Crystal  Symmetry  System  Functional  Remark  Result
wurtzite AlN  P63mc  Si on N's site, charge +1, 2 unpaired electrons, no free-carrier scattering, 1e20 defects/cm³, averaged over directions  PBEsol (partly with r²SCAN force constants) + T-matrix and Boltzmann transport  the same calculation in r2SCAN missed its lab check on dopants that give free carriers; the defect's scattering is probably a little low; leaves out scattering by the defect's spin or reorientation; from a small supercell, whose images affect the defect strongly; sensitive to a small gap between the defect's levels  κ<sub>lat</sub> at 300 K with boundary scattering (L = 20 nm) 23.3 W m-1 K-1; κ<sub>lat</sub> at 300 K with boundary scattering (L = 100 nm) 40.4 W m-1 K-1; κ<sub>lat</sub> at 300 K with boundary scattering (L = 1000 nm) 53.2 W m-1 K-1
bixbyite In<sub>2</sub>O<sub>3</sub>  Ia-3  manganese at the indium position, In site of C2 symmetry, q = +2, 2 unpaired e⁻, no free-carrier scattering, n<sub>d</sub> = 1×10²⁰ cm⁻³  r²SCAN + T-matrix and Boltzmann transport  this method missed its lab check on dopants that give free carriers; the defect's scattering is probably a little low; leaves out scattering by the defect's spin or reorientation; sensitive to a small gap between the defect's levels  phonon thermal conductivity at 300 K with defect-induced force-constant changes but no mass difference 11.8 W m-1 K-1
SeZn  -  arsenic at the zinc position, q = +1, n<sub>def</sub> = 1 × 10²⁰ cm⁻³, no scattering by free carriers  r²SCAN + T-matrix and Boltzmann transport  this method missed its lab check on dopants that give free carriers; the defect's scattering is probably a little low  phonon thermal conductivity at 300 K with defect-induced force-constant changes but no mass difference 10.8 W m-1 K-1
rutile O<sub>2</sub>Sn  P4<sub>2</sub>/mnm  interstitial lithium atom, direction-averaged, q = +1, n<sub>def</sub> = 1e20 cm⁻³, carrier-phonon scattering not included  HSE06 (partly with r²SCAN force constants) + T-matrix and Boltzmann transport  the same calculation in r2SCAN missed its lab check on dopants that give free carriers; the defect's scattering is probably a little low  κ<sub>lat</sub> at 300 K with boundary scattering (L = 20 nm) 11.1 W m-1 K-1; κ<sub>lat</sub> at 300 K with boundary scattering (L = 100 nm) 20.4 W m-1 K-1; κ<sub>lat</sub> at 300 K with boundary scattering (L = 1000 nm) 31.9 W m-1 K-1
AsGa  -  interstitial boron atom, q = -1, n<sub>def</sub> = 1 × 10²⁰ cm⁻³, no scattering by free carriers  r²SCAN + T-matrix and Boltzmann transport  this method missed its lab check on dopants that give free carriers; the defect's scattering is probably a little low  κ<sub>lat</sub> at 300 K with boundary scattering (L = 20 nm) 4.42 W m-1 K-1; κ<sub>lat</sub> at 300 K with boundary scattering (L = 100 nm) 7.06 W m-1 K-1; κ<sub>lat</sub> at 300 K with boundary scattering (L = 1000 nm) 10.3 W m-1 K-1
wurtzite ZnO  P63mc  interstitial Fe, charge +3, 5 unpaired electrons, no free-carrier scattering, 1e20 defects/cm³  PBEsol (partly with r²SCAN force constants) + T-matrix and Boltzmann transport  the same calculation in r2SCAN missed its lab check on dopants that give free carriers; the defect's scattering is probably a little low; leaves out scattering by the defect's spin or reorientation  in-plane (⊥ c) lattice thermal conductivity at 300 K 21.1 W m-1 K-1; κ<sub>L</sub> ∥ c at 300 K 21.5 W m-1 K-1
β-Ga<sub>2</sub>O<sub>3</sub>  -  interstitial carbon atom, direction-averaged, q = +4, n<sub>def</sub> = 1e20 cm⁻³, carrier-phonon scattering not included  HSE06 (partly with r²SCAN force constants) + T-matrix and Boltzmann transport  the same calculation in r2SCAN missed its lab check on dopants that give free carriers; the defect's scattering is probably a little low; rough, as a distortion around the defect is nearly unstable  lattice thermal conductivity at 300 K with defect scattering from force-constant changes only (defect mass neglected) 8.65 W m-1 K-1
beta-N<sub>4</sub>Si<sub>3</sub>  -  iridium at the silicon position, direction-averaged, q = +1, n<sub>def</sub> = 1e20 cm⁻³, carrier-phonon scattering not included  r²SCAN + T-matrix and Boltzmann transport  this method missed its lab check on dopants that give free carriers; the defect's scattering is probably a little low; this method makes the pure crystal's conductivity far too high  phonon thermal conductivity at 300 K with defect-induced force-constant changes but no mass difference 91.8 W m-1 K-1
4H-CSi  -  niobium at the silicon position, 1×10²⁰ defects per cm³ on Si k sites of the 4H polytype, -1 charge state, 2 unpaired electrons each, excluding scattering by free carriers, orientationally averaged  r²SCAN + T-matrix and Boltzmann transport  this method missed its lab check on dopants that give free carriers; the defect's scattering is probably a little low; leaves out scattering by the defect's spin or reorientation; rough, as its electronic state depends on the k-points  phonon thermal conductivity at 300 K with defect-induced force-constant changes but no mass difference 236 W m-1 K-1
ZnTe  F-43m  Ge on Te's site, charge -2, no free-carrier scattering, 1e20 defects/cm³  PBEsol (partly with r²SCAN force constants) + T-matrix and Boltzmann transport  the same calculation in r2SCAN missed its lab check on dopants that give free carriers; the defect's scattering is probably a little low; the change in the bonds probably reaches beyond the atoms calculated  phonon thermal conductivity at 300 K with defect-induced force-constant changes but no mass difference 16.7 W m-1 K-1
Ge  -  interstitial chromium atom, net charge: +1, unpaired electrons: 5, free-carrier scattering omitted  r²SCAN + T-matrix and Boltzmann transport  this method missed its lab check on dopants that give free carriers; leaves out scattering by the defect's spin or reorientation  k<sub>L</sub> (300 K, defect conc. 1e17 cm⁻³) 60.3 W m-1 K-1; κ<sub>ph</sub> (T = 300 K, n<sub>def</sub> = 1 × 10¹⁸ cm⁻³) 59.6 W m-1 K-1; lattice thermal conductivity at 300 K for a defect concentration of 1 × 10¹⁹ cm⁻³ 54.6 W m-1 K-1; κ<sub>ph</sub> (T = 300 K, N<sub>def</sub> = 1 × 10²⁰ cm⁻³) 38.3 W m-1 K-1; lattice thermal conductivity κ<sub>L</sub> (300 K, 1e21 defects/cm³) 17.6 W m-1 K-1
ZnInGaO4  R3m  Y on In's site, ordered model, neutral, 1e20 defects/cm³  PBEsol (partly with r²SCAN force constants) + T-matrix and Boltzmann transport  the same calculation in r2SCAN missed its lab check; the real, disordered material conducts heat much less well  κ<sub>L</sub> ∥ c at 300 K 16.4 W m-1 K-1
α-Al<sub>2</sub>O<sub>3</sub>  R-3c  interstitial cobalt atom, defect conc. 1E20/cm3, q = +1, 2 unpaired e⁻, directional avg., excl. free-carrier scattering  PBEsol (partly with r²SCAN force constants) + T-matrix and Boltzmann transport  the same calculation in r2SCAN missed its lab check on dopants that give free carriers; the defect's scattering is probably a little low; leaves out scattering by the defect's spin or reorientation  lattice thermal conductivity at 300 K with defect scattering from force-constant changes only (defect mass neglected) 30.4 W m-1 K-1
zinc-blende GeSi  F-43m  Co on Ge's site, ordered model, neutral, 1 unpaired electron, 1e20 defects/cm³  PBEsol (partly with r²SCAN force constants) + T-matrix and Boltzmann transport  the same calculation in r2SCAN missed its lab check; leaves out scattering by the defect's spin or reorientation; rough, as its electronic state depends on the k-points; the real, disordered material conducts heat much less well  LTC at 300 K with the defect modelled solely by its mass difference ΔM 104 W m-1 K-1; phonon thermal conductivity at 300 K with defect-induced force-constant changes but no mass difference 31.5 W m-1 K-1
GaN  -  cerium at the gallium position, q = +1, n<sub>def</sub> = 1 × 10²⁰ cm⁻³, no scattering by free carriers  PBEsol (partly with r²SCAN force constants) + T-matrix and Boltzmann transport  the same calculation in r2SCAN missed its lab check on dopants that give free carriers; the defect's scattering is probably a little low  in-plane (⊥ c) lattice thermal conductivity at 300 K 84.6 W m-1 K-1; κ<sub>L</sub> ∥ c at 300 K 80.3 W m-1 K-1
zinc-blende AlP  F-43m  B on P's site, neutral, 2 unpaired electrons, 1e20 defects/cm³  PBEsol (partly with r²SCAN force constants) + T-matrix and Boltzmann transport  the same calculation in r2SCAN missed its lab check; leaves out scattering by the defect's spin or reorientation; rough, as its electronic state depends on the k-points  κ<sub>lat</sub> at 300 K with boundary scattering (L = 20 nm) 8.76 W m-1 K-1; κ<sub>lat</sub> at 300 K with boundary scattering (L = 100 nm) 15.6 W m-1 K-1; κ<sub>lat</sub> at 300 K with boundary scattering (L = 1000 nm) 23.4 W m-1 K-1
monoclinic ZrO2  P21/c  Ge on Zr's site, neutral, 1e20 defects/cm³, averaged over directions  HSE06 (partly with r²SCAN force constants) + T-matrix and Boltzmann transport  the same calculation in r2SCAN missed its lab check; the host's anharmonic force constants fit less well than usual  κ<sub>lat</sub> at 300 K with boundary scattering (L = 20 nm) 4.63 W m-1 K-1; κ<sub>lat</sub> at 300 K with boundary scattering (L = 100 nm) 6.55 W m-1 K-1; κ<sub>lat</sub> at 300 K with boundary scattering (L = 1000 nm) 8.48 W m-1 K-1